First-principles data

[PBEsol] Mo [Im-3m, no. 229], Mo-site Ni impurity at the mixed dislocation (b = 1/2⟨111⟩, character angle 71°), Burgers vector 1/2⟨111⟩, line along ⟨111⟩, glide plane (110), one defect per 8.1 Å of line: distance from Ni to its nearest atom (at the core) = 2.43 Å, Löwdin charge of Ni (at the core) = 0.43 e, distance of its best site from the core's centre = 1.4 Å, excess Voronoi volume of its best site in the clean core = -3.4 %
[r2SCAN] Ni dissolved interstitially in a-SiCN:H with 39% H, charge +2, mean over cells' lowest sites (remark: this method missed its lab check; the glass is a bond-switching model): distance from Ni to its nearest atom = 1.75 Å